Al(CH₃)₃Cl(a) → Al(CH₃)₂Cl(a) + CH₃(a) on the molybdenum (321) surface by rev-vdW-DF2 (remark: this method puts whole depositions too far uphill) → reaction energy at infinite separation of the adsorbed species -1.40 eV
amorphous Ga₂O₃ (a-Ga₂O₃), O atom (bonded to 3 Ga; 2.67 Å from the defect) (the lower in coupling of 2 such) at an O vacancy holding two H (charge 0; as two H on metals; the missing O was bonded to 3 Ga; nearest metals Ga at 1.8 Å, Ga at 1.9 Å, Ga at 2.0 Å, Ga at 2.8 Å and Ga at 3.2 Å) by LAK on r2SCAN geometries (remark: such values missed their lab check; a learned potential made the glass) → C_Q (e²qQ/h) of ¹⁷O 4.58 MHz
α-quartz SiO₂(0001) with 9.7 geminal silanols per nm², after adding 2.8 HF per nm², one impact of a neutral 25 eV Ar atom, incident along the normal, on a line that passes 1.49 Å from H 2.4 Å above the top and 1.65 Å from O 1.6 Å above the top, slab at 0 K by r2SCAN+rVV10 on r2SCAN geometries (remark: not checked against measurements; a longer run might end differently; one trajectory, not a mean) → net impact-induced energy change after slab relaxation, counting departed species at rest and taking the unimpacted slab plus free projectile as zero 1.46 eV
aqueous [Rh(NH2OH)(H2O)5]³⁺, octahedral, singlet, ligand bound by 1 amine N, protonated at O on N; ligand, in any protonation state: hydroxylamine by B3LYP-D4/C-PCM with no outer waters → O–H bond length for the most positively charged H 0.976 Å, zero-point vibrational energy 458.3 kJ/mol, Rh coordination number 6
interstitial C near the SiO₂/4H-SiC interfaces on both polar faces (model 3), 1.5 Å deep in the 4H-SiC from interface 1, Si face (0001) in contact with SiO₂, bonds to 2 C + 1 Si in charge state +2, to 1 C + 3 Si in charge state -2 by HSE06 (remark: one site in one model; its depth differs with its charge; this method missed its lab check) → (-1/-2) charge transition level above the a-SiO₂ VBM 5.57 eV, E_C − E_t (-1/-2, a-SiO₂) 1.91 eV
NH₂* + O* → NH* + OH* on ScSi(010) (axes c < a < b) with mixed Sc/Si termination by rev-vdW-DF2 (remark: not checked against measurements) → reaction energy at infinite separation of the adsorbed species 0.69 eV
decomposition of surface-bound AlH(CH₃)₂ to surface-bound Al(CH₃)₂ and H on Al-terminated RuAl(100) bearing an EtCp precoverage of 2.5 per nm², A = 1.61 nm² by harmonic transition-state theory on optB88-vdW//rev-vdW-DF2 (remark: the same calculation in rev-vdW-DF2 missed its lab check on clean surfaces' barriers; the layer rearranges into a higher form than its reference, and a lower one may exist; the search may have missed a lower arrangement of the layer) → log10 of the forward rate constant in s⁻¹ at 200 °C -1.9, log10 of the forward rate constant in s⁻¹ at 300 °C 0.8, log10 of the forward rate constant in s⁻¹ at 400 °C 2.6, log10 of the reactive sticking probability at 300 °C, assuming no blocking by the layer -8.4
reaction EtCpH* → (EtCp)* + H* on Si-terminated NiSi2(111) precovered with 13.0 Si per nm², 1.15 nm² cell, EtCpH: 1-ethylcyclopentadiene by rev-vdW-DF2 (remark: this method missed its lab check on clean surfaces' barriers; the barrier may be too high, as the path starts above the reactants' lowest state; the surface itself rearranges) → E_TS − E(gas-phase reactant) -0.22 eV, TS energy shift, covered minus clean surface, gas-referenced 0.16 eV
diamond(111) with every top-layer C capped by a single H, etch step (*C)3CH + F(g) → (*C)3C• + HF(g) (F• taking H), cell area 0.88 nm² by HSE06-D3(BJ)//r2SCAN+rVV10 with a ωB97M-V cluster correction (remark: r2SCAN+rVV10 missed its lab check on barriers; no saddle was found; semilocal DFT tends to lower or remove radicals' barriers) → effective barrier including desorption, defined as the largest rise from any state to a later state 0.38 eV
decomposition of Co(CH₂CHCH₂)(CO)₃* to Co(CH₂CHCH₂)(CO)₂* + CO* on N(CH₃)₂-covered Co/Si-terminated CoSi(100) at 2.6 N(CH₃)₂/nm², A = 1.56 nm² by r2SCAN+rVV10//rev-vdW-DF2 (remark: the same calculation in rev-vdW-DF2 missed its lab check on clean surfaces' barriers; the slab's lower magnetic state isn't used; the clean surface's value is doubtful) → TS energy shift, covered minus clean surface, gas-referenced 0.29 eV
gas-phase abstraction TS for Al(C₂H₅)₃ + O → Al(C₂H₄)(C₂H₅)₂ + OH, triplet pathway by ωB97X-D3(BJ) → net spin population on the first reactant fragment 1.41
alpha-alumina, Hf replacing Al neighboring Ca replacing Al (Hf_Al–Ca_Al), charge +1, spin 1/2, about C1 symmetry, nucleus: Hf with 6 O at 2.00 to 2.07 Å, part of the defect, 5.35 Å from the atom with the most spin by r2SCAN on HSE06 geometries (remark: the isotropic part lacks core polarization) → isotropic component of the ¹⁷⁷Hf hyperfine tensor -0.34 MHz, axial part (A∥ − A_iso)/2 of the ¹⁷⁷Hf hyperfine tensor 0.03 MHz
Cl on O's site in a stack of amorphous ZrO2 between TiN(001) electrodes with 5.2 more O per nm², 2.1 Å from the electrode's outer plane at interface 1, at a site bonded to 1 Ti + 2 Zr, 8.6×10¹³ per cm² by HSE06 (remark: one site in one model; includes a wider rearrangement of the stack; another form of the defect shifts it differently; only its sign was checked against measurements) → ΔΦ_e, positive for increasing effective work function -0.38 eV
Ir(100)-mediated conversion of Ir(cyclo[C(CH₂)CHCHCHCH])(1,3-CHD)* to Ir(1,3-CHD)* and cyclo[C(CH₂)CHCHCHCH]*, chd: 1,3-cyclohexadiene by harmonic transition-state theory on rev-vdW-DF2 (remark: this method missed its lab check on barriers; the barrier may be far too high, as the path may not begin at the reactant's lowest pose) → 300 °C reverse rate constant per site at unit coverages, log10(k/s⁻¹) -0.8
monoclinic hafnium oxide, Lu replacing Hf neighboring F replacing O (Lu_Hf–F_O), charge -1, spin 1/2, on the O site with 3 Hf at a mean 2.08 Å, about C1 symmetry, nucleus: Lu with 6 O at 2.14 to 2.32 Å and 1 F at 2.23 Å, part of the defect, 4.22 Å from the atom with the most spin by HSE06 (remark: the isotropic part lacks core polarization) → isotropic ¹⁷⁵Lu hyperfine coupling a -0.20 MHz, anisotropic ¹⁷⁵Lu hyperfine constant b (A∥ = a + 2b) 0.14 MHz
cell of 16 CaO formula units in the NaCl structure with 1 Ba substituting for Ca, stress-free, space group Im-3m, pseudocubic axes a ≤ b ≤ c, single domain at 0 K and fixed strain by LDA (remark: not checked against measurements) → secant permittivity along c between ±1 MV/cm 18.8, induced polarization ΔP_c (E ∥ c, 1 MV/cm) 1.58 μC/cm², charged energy density for a c-axis field of 1 MV/cm 0.79 J/cm³